DFT results

titanite-type NaTiO$_{5}$P, at 300 K by DFT (r2SCAN) -> lattice thermal conductivity within one 100 nm grain (a) 2.2 W/(m K), lattice thermal conductivity within one 100 nm grain (b) 2.2 W/(m K), lattice thermal conductivity within one 100 nm grain (c) 2.6 W/(m K)